PET-MAD-S 1.6 (machine-learned potential) predicts that the (10-10) surface of GaY3Zn2 [P-3m1] (8.6 Å film) has a surface energy of 1.19 J/m².
MS1 predicts that the (001) surface of VP4 [C2/c] (5.4 Å film) (remark: doubtful: it includes the strain energy of another functional's geometry) has a surface energy of 0.88 J/m².